First-principles data

At the MACE-MPA-0 (machine-learned potential) level, the tetragonal Hf2CN (110) surface in P4/nmm (9.1 Å film) shows a γ_surf of 1.8 J/m^2.